Q: What does PBEsol give for a (010) film of La2C2O (~9 Å thick, indexed on the ordered crystal's axes, outermost C replaced by B)?
A: The work function is 3.20 eV.

Q: What does rev-vdW-DF2 give for a sheet of OsOF3 [Cmcm, No. 63] (layer count 1)?
A: The work function is 7.95 eV.

Q: What does vdW-DF2 give for a sheet of SbSe2 [P-3m1, No. 164] (3 monolayers)?
A: The work function is 6.05 eV.

Q: What does vdW-DF-C09 give for the (101) surface of Ag5Se4 [I4/m, No. 87] (t_film = 11.8 Å) (remark: doubtful: the cells may differ in a second way, such as a distortion that only some of them made, so their differences needn't come from the stated change)?
A: The work function is 5.38 eV.

Q: What does r²SCAN give for the (010) surface of Zr2Ta3Ge4 [P2_1/c, No. 14] (t_film = 10.4 Å)?
A: The work function is 3.62 eV.

Q: What does HSE06 give for the (10-10) surface of Sc2Au3In [P-3m1, No. 164] (t_film = 8.2 Å)?
A: The work function is 3.89 eV.

Task: estimate the BEEF-vdW result for the (001) surface of TiPt2Zn2 [C2/m] (4.4 Å film).
Answer: work function 4.64 eV

Q: What does HSE06 give for the (101) surface of Ta3Mo2Fe [P4/mmm, No. 123] (t_film = 9.0 Å)?
A: The work function is 3.58 eV.

Task: estimate the TM result for the (100) surface of CaCuBi [P4/nmm, No. 129] (t_film = 11.3 Å).
Answer: work function 3.22 eV

Q: What does HSE06 give for the (101) surface of Nb4WSi3 [I4/mcm, No. 140] (t_film = 11.2 Å)?
A: The work function is 4.01 eV.

Q: What does r2SCAN+D3(BJ) give for the (100) surface of Ba4Sr4Ca5 [I4/m] (14.8 Å film)?
A: The work function is 2.34 eV.

Q: What does r²SCAN give for the (0001) surface of Au2ZnGa2 [P-3m1, No. 164] (t_film = 15.8 Å) (remark: doubtful: the k-mesh, or the interpolation on it, may be too coarse)?
A: The work function is 4.61 eV.

Task: estimate the LDA result for a (0001) film of Rh2Pd3 (approximately 11 Å thick, {111} in cubic notation, with cobalt replacing the outermost rhodium).
Answer: work function 5.16 eV

Task: estimate the PBEsol result for the (10-10) surface of TiMn2O6 [P-31m] (12.4 Å film) (remark: not the ground state).
Answer: work function 5.44 eV

Q: What does HISS give for the (010) surface of Mo2AsS2 [P2_1/m, No. 11] (t_film = 9.5 Å)?
A: The work function is 4.51 eV.

Q: What does r2SCAN+rVV10 give for the (100) surface of LaNiGeN [P4/nmm] (7.6 Å film)?
A: The work function is 2.92 eV.

Q: What does MS-B86bl give for a (100) film of HfPt2Cu (t_film ≈ 8 Å, surface ∥ parent {110}_tet)?
A: The work function is 4.51 eV.

Task: estimate the HSE06+D3(BJ) result for a sheet of MoReS3Se [Cm] (2 layers) (remark: doubtful).
Answer: work function 4.24 eV

Q: What does r²SCAN give for the (100) surface of CeCoGe3 [I4mm] (4.3 Å film)?
A: The work function is 4.42 eV.

Task: estimate the PBEsol result for the (10-10) surface of Mg4Pd2Ag3 [P-3m1, No. 164] (t_film = 3.9 Å) (remark: doubtful).
Answer: work function 3.62 eV

Task: estimate the PBEsol result for the (101) surface of Rh4CoAl5 [P4/mmm, No. 123] (t_film = 11.6 Å).
Answer: work function 3.98 eV

Q: What does r²SCAN give for the (001) surface of Rh2MoO6 [P4_2/mnm, No. 136] (t_film = 9.0 Å)?
A: The work function is 4.27 eV.

Task: estimate the PBEsol result for the (110) surface of MgInBi [F-43m, No. 216] (t_film = 7.4 Å).
Answer: work function 4.02 eV

Task: estimate the r²SCAN result for the (11-20) surface of Sr2PdZn [R3m] (8.8 Å film).
Answer: work function 2.84 eV

Q: What does PBEsol give for the (100) surface of CaRhPtGa2 [P4/nmm, No. 129] (t_film = 6.4 Å)?
A: The work function is 4.14 eV.

Q: What does r2SCAN+D3(BJ) give for a sheet of NbAsSe5 [P2_1/m, No. 11] (2 monolayers)?
A: The work function is 4.79 eV.

Task: estimate the r²SCAN result for the (001) surface of IrAl2 [Cmcm, No. 63] (t_film = 17.8 Å).
Answer: work function 4.21 eV

Q: What does r2SCAN+SOC give for the (10-11) surface of Au2Sn3 [R-3c, No. 167] (t_film = 8.8 Å)?
A: The work function is 4.38 eV.

Task: estimate the BLYP result for the (001) surface of MoSi2 (moly disilicide) [Pnma, No. 62] (t_film = 8.4 Å).
Answer: work function 3.48 eV
In the lab, MoSi2 (I4/mmm) shows a work function of 4.73 eV.

Q: What does r²SCAN give for the (10-10) surface of HfPdNiAl [P6_3mc, No. 186] (t_film = 10.8 Å)?
A: The work function is 3.85 eV.

Q: What does HSE06 give for a (11-20) film of Sc4Pt2CuZn (approximately 9 Å thick, {110} in cubic notation, with gold replacing the outermost copper)?
A: The work function is 3.74 eV.

Task: estimate the vdW-DF3-opt1 result for the (100) surface of PtAg3 [I4/mmm, No. 139] (t_film = 4.0 Å).
Answer: work function 4.96 eV